Task: estimate the r2SCAN meta-GGA result for A15 W3Si (space group Pm-3n).
Answer: imaginary part of the dielectric constant due to interband transitions at 0.5 eV 68, imaginary part of the dielectric constant due to interband transitions at 0.75 eV 35, imaginary part of the dielectric constant due to interband transitions at 1 eV 31, imaginary part of the dielectric constant due to interband transitions at 1.25 eV 28, imaginary part of the dielectric constant due to interband transitions at 1.5 eV 17 and imaginary part of the dielectric constant due to interband transitions at 2 eV 24

Task: estimate the r2SCAN+rVV10 result for BiTlLi2Cl6 (space group R-3).
Answer: volume 28.4 Å^3/atom

Q: What does r2SCAN meta-GGA give for PtBaGe2Si (space group I4mm)?
A: The average QTAIM atomic volume of Ba is 23.6 Å³, the average QTAIM atomic volume of Pt is 24.5 Å³, the average QTAIM atomic volume of Ge is 18.9 Å³ and the average QTAIM atomic volume of Si is 18.9 Å³.

Task: estimate the r2SCAN+rVV10 result for AgP3Se6 (space group C2).
Answer: m*_DOS,h 0.77 m_0, effective density of states in the valence band at 300 K 1.7e+19 per cm³ and valence-band separation Ev1 − Ev2 0.46 eV

Task: estimate the r2SCAN meta-GGA result for Ir3RuNi (space group P21/m).
Answer: magnitude of ms(Ni) with SOC 0.42 μB, magnitude of ms(Ru) with SOC 0.28 μB and net spin moment μS from a spin-orbit calculation 1.04 μB per formula unit

Task: estimate the r2SCAN meta-GGA result for Ga7Zn5 (space group C2/m).
Answer: N(EF) 0.32 per eV per atom

Task: estimate the r2SCAN meta-GGA result for Ir2VNb5 (space group P-4m2).
Answer: first-neighbor distance r(Nb–V) 2.53 angstrom, minimum Nb–Nb interatomic distance 2.54 angstrom and first-neighbor distance r(Nb–Ir) 2.81 angstrom

Q: What does r2SCAN+U give for NiCoGeO4 (space group Imma)?
A: The average QTAIM atomic volume of Ni is 8.4 Å³, the average QTAIM atomic volume of Co is 8.5 Å³, the average QTAIM atomic volume of Ge is 7.9 Å³ and the average QTAIM atomic volume of O is 11.6 Å³.